Calculated properties

With DFT-LDA, we obtain for the PuRu (110) surface (Pm-3m) (7.0 Å film) (remark: doubtful) a WF of 3.44 eV.
With DFT (PBEsol), we obtain for the ordered Zr<sub>0.5</sub>Ti<sub>0.5</sub>Mn<sub>2</sub> (10-10) surface (P-3m1) (8.3 Å film) a WF of 3.67 eV.
Calculations on the Ta<sub>6</sub>Nb (11-20) surface (R-3) (12.3 Å film) with vdW-DF yield a WF of 3.85 eV.
Calculations on a (111)-oriented film of Nb (about 11 Å thick, with Ti for the outermost Nb) with DFT (PBEsol) yield a WF of 3.90 eV.
With HSE06 hybrid DFT, we obtain for the YbHgSn (11-20) surface (P6<sub>3</sub>mc) (9.6 Å film) (remark: doubtful: the cells may differ in a second way, such as a distortion that only some of them made, so their differences needn't come from the stated change) a WF of 4.05 eV.
With r2SCAN meta-GGA, we obtain for the ScTiN (100) surface (Pnma) (8.0 Å film) (remark: doubtful: the cells may differ in a second way, such as a distortion that only some of them made, so their differences needn't come from the stated change) a WF of 3.21 eV.
Calculations on the USiS (100) surface (P4/nmm) (9.3 Å film) with DFT-LDA yield a WF of 3.85 eV.
With r2SCAN meta-GGA, we obtain for the Sc<sub>5</sub>Zn<sub>4</sub>Al (110) surface (P4/mmm) (9.3 Å film) a WF of 3.86 eV.
With rVV10, we obtain for a sheet of Ta2WMo2S10 (Cm) (1 layer) a WF of 5.94 eV.
With DFT (PBEsol), we obtain for the V<sub>3</sub>Mo<sub>3</sub>Sb<sub>2</sub> (10-10) surface (R32) (6.1 Å film) a WF of 4.18 eV.
Calculations on a (101)-oriented film of PtIn<sub>2</sub> (about 11 Å thick, with Cd for the outermost In) with HSE12 yield a WF of 4.33 eV.
With r2SCAN meta-GGA, we obtain for the TaMn<sub>4</sub>Al<sub>3</sub> (110) surface (P4/mmm) (8.5 Å film) a WF of 4.59 eV.